At the r2SCAN+rVV10 level, Ca2Au2Bi in P4/mbm shows a reflectance at 450 nm of 46 %, a reflectance at 550 nm of 68 %, a reflectance at 633 nm of 69 % and a reflectance at 650 nm of 69 %. According to r²SCAN, Ba2BiScO5 in Cmc2_1 has a volume per atom of 17.0 Å³/atom.